{"compound": "ordered Hg0.5Zn0.5Se0.5Te0.5", "space_group": "P-4m2, No. 115", "method": "DFT-HSE06", "theoretical width of the largest electronic gap close to EF [eV]": 0.731, "theoretical HOMO-LUMO gap [eV]": 0.731}
{"compound": "SrPb2Te3", "space_group": "P-3m1, No. 164", "method": "GW (G0W0 from r2SCAN)", "theoretical width of the largest electronic gap close to EF [eV]": 1.823, "theoretical HOMO-LUMO gap [eV]": 1.823}